DFT results

According to r2SCAN+rVV10 with HSE06 band edges, the Pt(110) (Fm-3m)/GaN(11-20) (P63mc) interface, fit 2 (remark: this method failed a lab check: a barrier's change between two metals on one substrate) has a φ_Bn of 1.46 eV and a φ_Bp of 1.74 eV. In experiments on Pt on GaN, the Schottky barrier for electrons is 1.1 eV ((0001) face, chemically cleaned, air-exposed surface, I-V) and the Schottky barrier for holes is 1.4 eV (p-type, chemically cleaned, air-exposed, SXPS).
According to r2SCAN+rVV10 with HSE06 band edges, monolayer MoSSe (Se side down) on Nb2CS2 (remark: this method failed a lab check: a barrier's change between two contacts, against spectra) has a φ_Bn of 1.72 eV and a φ_Bp of 0.224 eV.
According to r2SCAN with HSE06 band edges, the AuGa2/InP(110) interface (remark: this method failed a lab check: a barrier's change between two contacts on one III–V crystal; this method failed a lab check: a barrier's change between two nitrides or other such compounds on Si or Ge) has a φ_Bn of 0.387 eV and a φ_Bp of 0.949 eV.
According to r2SCAN+rVV10 with HSE06 band edges, the Sb2Te(0001) (P-3m1)/SnO2(101) (P42/mnm) interface (remark: this method failed a lab check: a barrier's change between two metals on one substrate) has a φ_Bn of 0.00716 eV and a φ_Bp of 2.85 eV.
At the r2SCAN+rVV10 with HSE06 band edges level, Cr(110)/baddeleyite-type ZrO2(001) shows a φ_Bn of 1.12 eV.
According to r2SCAN+rVV10 with HSE06 band edges, the BaMoO3(100) (Pm-3m)/AlSb(100) (F-43m) interface (remark: this method failed a lab check: a barrier's change between two metals on one substrate) has a φ_Bn of 1.06 eV and a φ_Bp of 0.495 eV.
At the r2SCAN+rVV10 with HSE06 band edges level, the FeCo(110) (Pm-3m)/BaH2(100) (Pnma) interface (remark: this method failed a lab check: a barrier's change between two metals on one substrate) shows a φ_Bn of 1.21 eV and a φ_Bp of 2.67 eV.
According to r2SCAN+rVV10 with HSE06 band edges, Pt(001)/LaGaO3(120) has a φ_Bn of 3.38 eV.
According to r2SCAN with HSE06 band edges, the C49-TiSi2/ZnS(001) interface (remark: this method failed a lab check: a barrier's change between two contacts on one III–V crystal; this method failed a lab check: a barrier's change between two nitrides or other such compounds on Si or Ge) has a φ_Bn of 1.30 eV and a φ_Bp of 2.06 eV.
At the r2SCAN+rVV10 with HSE06 band edges level, the K(100) (Im-3m)/LiCl(100) (Fm-3m) interface (remark: this method failed a lab check: a barrier's change between two metals on one substrate) shows a φ_Bn of 1.74 eV and a φ_Bp of 6.16 eV.
At the r2SCAN+rVV10 with HSE06 band edges level, the Co(10-10) (P63/mmc)/PbClF(001) (P4/nmm) interface (remark: this method failed a lab check: a barrier's change between two metals on one substrate) shows a φ_Bn of 1.51 eV and a φ_Bp of 2.78 eV.
According to r2SCAN+rVV10 with HSE06 band edges, the MoP(10-11) (P-6m2)/CdO(100) (Fm-3m) interface, fit 2 (remark: this method failed a lab check: a barrier's change between two metals on one substrate) has a φ_Bn of -1.14 eV and a φ_Bp of 2.02 eV.
According to r2SCAN+rVV10 with HSE06 band edges, the RuB2(001) (Pmmn)/SnO2(101) (P42/mnm) interface (remark: this method failed a lab check: a barrier's change between two metals on one substrate) has a φ_Bn of -0.150 eV and a φ_Bp of 3.00 eV.
According to r2SCAN+rVV10 with HSE06 band edges, the Cr(110)/1L PtTe2 contact (remark: the sheet didn't stay whole; this method failed a lab check: a barrier's change between two contacts, against spectra) has a φ_Bn of 1.04 eV and a φ_Bp of -0.391 eV.
According to r2SCAN+rVV10 with HSE06 band edges, the Y(0001)/1L HfSe2 contact (remark: the sheet didn't stay whole; this method failed a lab check: a barrier's change between two contacts, against spectra) has a φ_Bn of 0.153 eV and a φ_Bp of 0.983 eV.
According to r2SCAN+rVV10 with HSE06 band edges, Pm-3n V3Sn(111) on F-43m BeS(111)A, fit 4 (remark: this method failed a lab check: a barrier's change between two metals on one substrate) has a φ_Bn of 0.865 eV and a φ_Bp of 3.21 eV.
At the r2SCAN+rVV10 with HSE06 band edges level, the HfB12(100) (Fm-3m)/4H SiC(11-20) interface (remark: this method failed a lab check: a barrier's change between two metals on one substrate) shows a φ_Bn of 1.71 eV and a φ_Bp of 1.44 eV.
At the r2SCAN with hybrid band edges level, a GaN channel with an amorphous Ta2O5 dielectric (remark: a learned potential made the glass; this method failed a lab check: barrier for electrons) shows a conduction band offset (CBO, Ta2O5 relative to GaN) of 1.35 eV.
According to r2SCAN+rVV10 with HSE06 band edges, Pm-3m TbZn(110) on R-3c Al2O3(01-12) (remark: this method failed a lab check: a barrier's change between two metals on one substrate; 4f levels left out) has a φ_Bn of 3.19 eV and a φ_Bp of 5.01 eV.
At the r2SCAN+rVV10 with HSE06 band edges level, Pt(001)/KTaO3(110) shows a φ_Bn of 0.439 eV.
At the r2SCAN+rVV10 with HSE06 band edges level, the TiC(100) (Fm-3m)/RbHgF3(100) (Pm-3m) interface (remark: this method failed a lab check: a barrier's change between two metals on one substrate) shows a φ_Bn of 0.0260 eV and a φ_Bp of 2.20 eV.
According to r2SCAN+rVV10 with HSE06 band edges, monolayer GaTe on Cr(110) (remark: this method failed a lab check: a barrier's change between two contacts, against spectra) has a φ_Bn of 0.636 eV and a φ_Bp of 1.49 eV.
According to r2SCAN+rVV10 with HSE06 band edges, Ru(0001)/ZnO(11−20) has a φ_Bn of 0.262 eV. In experiments on Ru on ZnO, the Schottky barrier for electrons is 0.92 eV ((0001) face, organic clean, air exposed; ideality factor 1.0, I-V).
According to r2SCAN+rVV10 with HSE06 band edges, monolayer WSSe (S side down) on NbSe2 (remark: this method failed a lab check: a barrier's change between two contacts, against spectra) has a φ_Bn of 1.45 eV and a φ_Bp of 0.479 eV.